Calculated properties

| compound | space group | functional | result |
|---|---|---|---|
| InSr4P | C2/c | r2SCAN | shortest Sr–P bond length 3.02 Å; shortest Sr–In bond length 3.46 Å |
| Ga4Yb3Ge6 | C2/m | r2SCAN | minimum Ge–Ge interatomic distance 2.47 Å; shortest Ga–Ge bond length 2.48 Å; shortest Yb–Ge bond length 2.90 Å; shortest Yb–Ga bond length 3.01 Å |
| Ga8Ir3Yb3 | Immm | r2SCAN | shortest Ir–Ga bond length 2.52 Å; shortest Yb–Ir bond length 2.99 Å; shortest Yb–Ga bond length 3.00 Å |
| AuAgBaSiTe4 | C2 | r²SCAN+rVV10 | shortest Si–Te bond length 2.51 Å; shortest Au–Te bond length 2.63 Å; shortest Ag–Te bond length 2.73 Å; shortest Ba–Te bond length 3.57 Å |
| AuRb5H4 | C2/m | r²SCAN+rVV10 | shortest Rb–H bond length 2.90 Å; shortest Rb–Au bond length 3.28 Å |
| Al3MnY2 | P63/mmc | r2SCAN | shortest Mn–Al bond length 2.75 Å; shortest Y–Al bond length 3.19 Å |
| CuMg3Y | I4mm | r2SCAN | shortest Mg–Cu bond length 2.59 Å; shortest Y–Cu bond length 3.07 Å |
| Ba2BiVO6 | Cmc21 | r2SCAN | shortest V–O bond length 1.71 Å; shortest Bi–O bond length 2.21 Å; shortest Ba–O bond length 2.63 Å |
| Al5Ni2Ti4 | P2/m | r2SCAN | minimum Ni–Ni interatomic distance 2.42 Å; shortest Ti–Ni bond length 2.46 Å; shortest Ni–Al bond length 2.54 Å; minimum Al–Al interatomic distance 2.67 Å |
| Nb2SrTl2O7 | C2/m | r²SCAN+rVV10 | shortest Nb–O bond length 1.86 Å; shortest Tl–O bond length 2.58 Å; shortest Sr–O bond length 2.73 Å |
| InPtPdSr | R3m | r2SCAN | shortest Pt–In bond length 2.71 Å; shortest Pd–In bond length 2.72 Å; shortest Sr–Pd bond length 3.07 Å |
| WGaBaO5 | C2/c | r²SCAN+U | shortest Ga–O bond length 1.84 Å; shortest W–O bond length 1.94 Å; shortest Ba–O bond length 2.66 Å |
| RhBi2CaO6 | P21/c | r2SCAN | shortest Rh–O bond length 1.99 Å; shortest Bi–O bond length 2.30 Å; shortest Ca–O bond length 2.31 Å |
| PuInSrO6 | P-31c | r2SCAN | shortest Pu–O bond length 2.01 Å; shortest In–O bond length 2.18 Å; shortest Sr–O bond length 2.53 Å |
| ScCdF5 | C2/c | r2SCAN | shortest Sc–F bond length 1.98 Å; shortest Cd–F bond length 2.14 Å |
| Pt2CaLiSi2 | P-3m1 | r2SCAN | shortest Pt–Si bond length 2.41 Å; shortest Li–Si bond length 2.72 Å; shortest Ca–Pt bond length 3.24 Å |
| SnInSc6 | P4/mmm | r2SCAN | shortest Sc–In bond length 3.19 Å; minimum Sc–Sc interatomic distance 3.19 Å; shortest Sc–Sn bond length 3.20 Å |
| PtY5Se4 | I4/mmm | r2SCAN | shortest Y–Pt bond length 2.81 Å; shortest Y–Se bond length 2.88 Å |
| MgCo3O13P3 | P-1 | r²SCAN+U | shortest P–O bond length 1.50 Å; shortest Co–O bond length 1.80 Å; shortest Mg–O bond length 2.02 Å |
| CaZnOS | Pnma | r2SCAN | shortest Zn–O bond length 1.91 Å; shortest Ca–O bond length 2.27 Å; shortest Zn–S bond length 2.38 Å |
| Zn20Co2Zr | Fd-3m | r2SCAN | shortest Co–Zn bond length 2.43 Å; minimum Zn–Zn interatomic distance 2.54 Å; shortest Zr–Zn bond length 2.97 Å |
| NpIn2Br4Cl2 | C2/m | r²SCAN+U | shortest Np–Cl bond length 2.58 Å; shortest Np–Br bond length 2.79 Å; shortest In–Cl bond length 3.17 Å |
| EuYbPd2Pb4 | Amm2 | r2SCAN | shortest Pd–Pb bond length 2.85 Å; shortest Yb–Pd bond length 3.09 Å; shortest Eu–Pd bond length 3.12 Å |
| NpPtRb2O6 | I4/mmm | r2SCAN | shortest Np–O bond length 1.84 Å; shortest Pt–O bond length 1.92 Å; shortest Rb–O bond length 2.96 Å |